First-principles data

[r²SCAN] CaCoB₁₄ (Imma): magnitude of e²qQ/h at the Co site = 71.0 MHz, Co NQR frequency ν_NQR (highest line) = 13.9 MHz
[r²SCAN] K₂Cr₂SnS₆ (C2/m): magnitude of e²qQ/h at the Cr site = 1.45 MHz, Cr NQR frequency ν_NQR (highest line) = 0.750 MHz, main component Vzz of the EFG tensor at Sn = -2.57 ×10²¹ V/m², EFG asymmetry parameter η at the Sn site = 0.70
[r2SCAN+rVV10] RbKSn₂As₂ (P3m1): magnitude of e²qQ/h at the K site = 1.39 MHz, K NQR frequency ν_NQR (highest line) = 0.696 MHz
[r2SCAN+U+rVV10] CsLiFe₂Cl₆ (P1): magnitude of e²qQ/h at the Li site = 0.035 MHz, Li NQR frequency ν_NQR (highest line) = 0.018 MHz